Computed values

DFT-r2SCAN run on low-density a-InGaZnO4 (ρ = 4.75 g/cm³), 9 O atoms (those within 4 Å of the defect) at an O vacancy holding one H (charge +1; as H on metal; the missing O was bonded to 2 In and 1 Zn; nearest metals In at 2.1 Å, Zn at 2.5 Å, In at 2.6 Å, Zn at 2.9 Å and Zn at 3.7 Å) (remark: not checked against measurements; a learned potential made the glass; without the cell's charged background, about 0.2 eV higher per unit of positive charge) finished: mean initial-state O 1s binding-energy shift (relative to the same atoms without the defect) = 0.28 eV